{"formula": "m-hafnium(IV) oxide", "case": "Na replacing Hf, μ_tot(q = +2) = 3 μB, μ_tot(q = +1) = 2 μB", "xc": "HISS + one-dimensional multiphonon theory with HSE06 coupling", "remark": "the spin is unsure; the same atoms are lower as another defect; the host also self-traps holes; from an extrapolated curve; such values missed their lab check badly, and real capture can be far faster", "hole trapping cross-section at room temperature, direct multiphonon mechanism, trap charge +1 before capture [cm²]": 2e-17}
{"formula": "4H-carborundum", "case": "C vacancy paired with Cl replacing C, kk configuration on C sites, total magnetic moment 0 μ_B for q = +3 and 1 μ_B for q = +2, metastable configuration for q = +3", "xc": "DD-r²SCAN + one-dimensional multiphonon theory with HSE06 coupling", "remark": "the repulsion is overstated; such values missed their lab check badly, and real capture can be far faster", "hole trapping cross-section at room temperature, direct multiphonon mechanism, trap charge +2 before capture [cm²]": 9.1e-21}